Calculated properties

| Compound | Space group | Case | Theory | Remark | Conduction-band effective mass [m0] |
|---|---|---|---|---|---|
| Ta2O5 | Pmmn, #59 | (010) plane strained biaxially by -1.5% | DFT-PBE | doubtful | 0.43 |